[HISS] m-hafnium oxide, Br-on-O substitution (Br(O)), O sublattice position coordinated by 3 Hf atoms, mean separation 2.08 Å, total spin magnetization 1 μB (charge state +4), 0 μB (charge state +3) (remark: it has rearranged away from the named sites; one charge is never the lowest (negative U); the host itself traps this carrier about as well; this method missed its lab check): transition level (4+/3+) above E_v = 0.52 eV, transition level (4+/3+) below E_c = 6.05 eV
[DD-RSH-CAM + a hydrogenic model with r2SCAN's band mass] alpha-Ga2O3 [R-3c], Cl on O's site (remark: the host's gap may be too wide; this method missed its lab check): donor level (+/0) above E_v = 5.89 eV, donor ionization energy (+/0) = 0.02 eV
[HSE06 hybrid DFT] A-lanthanum oxide, interstitial F (F(i)) (remark: a lower state may be missing; r2SCAN misplaces the host's 4f levels; a charge may not be stable; the host's gap may be too narrow; the guest may have taken a host atom's site; this method missed its lab check): triple donor level (3+/2+) above E_v = 0.13 eV, triple donor level (3+/2+) below E_c = 5.15 eV
[G0W0 from r2SCAN + r2SCAN relaxation energies] HfZrO4 [Cmmm], interstitial Si (remark: a lower state may be missing; the host's gap may be too narrow; not converged with the cell's size; not checked against measurements): transition level (2-/4-) above E_v = 4.82 eV
[r2SCAN with HSE06 band edges] bixbyite indium oxide [Ia-3], B-on-In substitution (B(In)), 24d site, 6-fold O coordination, mean distance 2.19 Å (remark: the carriers may be the host's own; a charge may not be stable; the host's gap may be too narrow; the carriers probably lie mostly on the host's atoms): triple donor level (3+/2+) above E_v = 0.58 eV, triple donor level (3+/2+) below E_c = 2.03 eV
[r2SCAN meta-GGA] quartz (silica) [P3_221], native Si interstitial (Si(i)), overall spin moment 0 μB when the defect charge is +2, 1 μB when it is +1, metastable arrangement when it is +2 (remark: this method missed its lab check): double donor level (2+/+) above E_v = 2.75 eV, double donor level (2+/+) below E_c = 3.86 eV
[HSE06 + a hydrogenic model with r2SCAN's band mass] gamma-indium monoselenide [R3m], interstitial Al (Al(i)) (remark: a lower state may be missing; the guest may have taken a host atom's site; this method missed its lab check): donor level (+/0) above E_v = 1.14 eV, donor ionization energy (+/0) = 0.02 eV
[G0W0 from r2SCAN + r2SCAN relaxation energies] zincblende silicon carbide, Sr-on-C substitution (Sr(C)) (remark: not converged with the cell's size; not checked against measurements): double donor level (2+/+) above E_v = 1.57 eV
[r2SCAN+rVV10 + spin-orbit coupling] Y_Mo in free-standing monolayer 2H-MoSe2 (remark: its spin or shape changed in this method; such values missed their lab check): acceptor ionization energy (0/-) = 0.64 eV, acceptor level (0/-) below E_c = 0.82 eV, Fermi-level position of the 0/-1 charge-state transition, with the vacuum level as zero = -4.84 eV, double acceptor level (-/2-) above E_v = 1.48 eV, double acceptor level (-/2-) below E_c = -0.02 eV, Fermi-level position of the -1/-2 charge-state transition, with the vacuum level as zero = -4.00 eV
[r2SCAN meta-GGA] diamond cubic Si [Fd-3m], Ag on Si's site next to interstitial H, net spin 1 μB at charge +1 and 2 μB at charge 0 (remark: the spin is unsure; this method missed its lab check): donor level (+/0) above E_v = 0.06 eV, donor ionization energy (+/0) = 0.71 eV
[HSE06 on r2SCAN geometries] interstitial Li in a-C:H (36 at.% H), averaged over cells with only the lowest-energy site of each counted (remark: not checked against measurements; the glass is a bond-switching model; charge or spin leaves the guest in some cells): donor level (+/0) above E_v = 1.61 eV
[r2SCAN+rVV10 + spin-orbit coupling] freestanding 1T-ZrS2 monolayer with one F adatom (remark: depends on the cell's size; the same atoms are lower as another defect; such values missed their lab check): double donor level (2+/+) above E_v = -0.81 eV, double donor level (2+/+) below E_c = 2.31 eV, Fermi-level position of the +2/+1 charge-state transition, with the vacuum level as zero = -7.57 eV
[HSE06 + a hydrogenic model with r2SCAN's band mass] wurtzite GaN [P63mc], Cl on N's site (remark: the host's gap may be too narrow): double donor level (2+/+) above E_v = 3.10 eV, double donor level (2+/+) below E_c = 0.11 eV, donor level (+/0) above E_v = 3.19 eV, donor ionization energy (+/0) = 0.03 eV
[G0W0 from r2SCAN + r2SCAN relaxation energies] GeSi3 [P-4m2], Nb-on-Si substitution (Nb(Si)), ordered alloy, Wyckoff position 2g with 2 Si and 2 Ge neighbors at an average distance of 2.38 Å (remark: less sure for a partly filled d or f shell; a charge may not be stable; not converged with the cell's size; not checked against measurements): donor level (+/0) above E_v = 0.42 eV
[r2SCAN with HSE06 band edges] rutile tin dioxide, C-on-O substitution (C(O)) (remark: an unsure finite-size correction; the host's gap may be too narrow; the carriers probably lie mostly on the host's atoms): transition level (6+/4+) above E_v = 1.00 eV, transition level (6+/4+) below E_c = 1.85 eV
[HSE06 + a hydrogenic model with r2SCAN's band mass] cubic zinc selenide, Li-on-Zn substitution (Li(Zn)) (remark: the host's gap may be too narrow; not checked against measurements): acceptor ionization energy (0/-) = 0.11 eV, acceptor level (0/-) below E_c = 2.31 eV [observed: ZnSe (F-43m): defect level above the valence band = 110 meV (for Li, acceptor, ion-implanted, photoluminescence), defect level above the valence band = 114 meV, or 0.114 eV (for Li, acceptor, cation site)]
[r2SCAN with HSE06 band edges + a polaron self-interaction correction] B-tantalum pentoxide, Mg-on-Ta substitution (Mg(Ta)) (remark: the host's gap is unsure; the carriers probably lie mostly on the host's atoms): triple acceptor level (2-/3-) above E_v = 1.46 eV, triple acceptor level (2-/3-) below E_c = 3.28 eV
[G0W0 from r2SCAN + r2SCAN+rVV10 relaxation energies] α-GeTe [R3m], Zr on Ge's site (remark: not converged with the cell's size; spin-orbit coupling matters here, and is left out; less sure for a partly filled d or f shell; a charge may not be stable; not checked against measurements): double donor level (2+/+) above E_v = 0.53 eV
[r2SCAN+rVV10 + spin-orbit coupling] CH3 at an sulfur site in freestanding monolayer 2H-WS2 (remark: the same atoms are lower as another defect; such values missed their lab check): donor level (+/0) above E_v = 0.82 eV, donor ionization energy (+/0) = 0.89 eV, Fermi-level position of the +1/0 charge-state transition, with the vacuum level as zero = -4.90 eV, acceptor ionization energy (0/-) = 1.67 eV, acceptor level (0/-) below E_c = 0.04 eV, Fermi-level position of the 0/-1 charge-state transition, with the vacuum level as zero = -4.05 eV
[r2SCAN with HSE06 band edges] polar orthorhombic zirconia, Al-on-Zr substitution (Al(Zr)) (remark: the host's gap may be too narrow; the carriers probably lie mostly on the host's atoms; this method missed its lab check): transition level (+/-) above E_v = 1.22 eV, transition level (+/-) below E_c = 4.28 eV
[r2SCAN meta-GGA] C-type yttrium oxide, Si-on-Y substitution (Si(Y)), energetically preferred configuration in each charge state (remark: not checked against measurements): transition level (+/-) above E_v = 3.92 eV, pressure coefficient of ε(+1/-1) − E_V = 37 meV/GPa, pressure coefficient of the depth of the (+1/-1) charge transition level below the conduction band edge = -9 meV/GPa
[DD-RSH-CAM + a hydrogenic model with r2SCAN's band mass] AlAs4In3 [P-43m], Zn-on-Al substitution (Zn(Al)), ordered phase of the alloy (remark: spin-orbit coupling matters here, and is left out; this method missed its lab check): acceptor ionization energy (0/-) = 0.04 eV, acceptor level (0/-) below E_c = 1.11 eV
[rev-vdW-DF2] substitutional Re on the Mo site in freestanding MoSi2N4 monolayer (remark: a shallow level, mostly set by the cell's size; depends on the cell's size; such values missed their lab check): donor level (+/0) above E_v = 1.32 eV, donor ionization energy (+/0) = 0.45 eV, Fermi-level position of the +1/0 charge-state transition, with the vacuum level as zero = -4.26 eV
[HSE06 + a hydrogenic model with r2SCAN's band mass] zinc-blende GaAs [F-43m], interstitial K (remark: a lower state may be missing; spin-orbit coupling matters here, and is left out; this method missed its lab check): donor level (+/0) above E_v = 1.36 eV, donor ionization energy (+/0) = 0.00 eV